Simulation summary

α-quartz SiO$_2$(0001) with a surface F density of 9.7 nm⁻², etch step (*O)SiF3 + HF(g) + NH3(g) → *OH + NH3(g) + SiF4(g) (HF breaking the last Si-O back bond, with NH3 as the proton's relay; once the site has reacted with 1 HF), 1.44 nm² cell by r2SCAN+rVV10 → zero-point correction to the activation barrier (from an intermediate) -0.12 eV, ZPE correction to E$_{TS}$ (referenced to the separated reactants) 0.14 eV, ΔZPE for co-adsorption of both molecules prior to reaction 0.15 eV, ZPE(separated products) − ZPE(separated reactants) 0.07 eV
monoclinic HfO2 (P21/c), S on O's site next to Ti on Hf's site, charge -1, spin 1/2, on the O site with 3 Hf at a mean 2.08 Å, about C1 symmetry, nucleus: O with 1 Ti at 2.12 Å and 3 Hf at 2.14 to 2.25 Å, 2.12 Å from the atom with the most spin by hybrid DFT (HSE06) → a$_{iso}$(¹⁷O) 1.56 MHz, anisotropic part b of the ¹⁷O hyperfine interaction (A∥ = a$_{iso}$ + 2b) -2.13 MHz, e²qQ/h for ¹⁷O -0.80 MHz, η$_Q$ 0.89, net spin within the atom's Voronoi cell 0.018 electrons, PAW-sphere p spin population of the atom 0.002 electrons